Calculated properties

Crystal  Case  Method  ΔE_pot(t = 1.68 fs) [eV]  ΔE_pot(t = 3.88 fs) [eV]  ΔE_pot(t = 7.79 fs) [eV]  ΔE_pot(t = 14.72 fs) [eV]  ΔE_pot(t = 22.02 fs) [eV]  ΔE_pot(t = 29.37 fs) [eV]
hydroxylated monoclinic HfO2(-111), with 2.3 terminal OH, 2.3 bridging OH and 2.3 H2O per nm²  recoil ejection of H from the surface, outermost H atom with 1 H-O bond to the surface, 5.961 eV recoil along the outward surface normal, 1.31 nm² cell, 0 K, single trajectory  r2SCAN molecular dynamics  1.73  3.91  4.94  5.24  5.27  5.25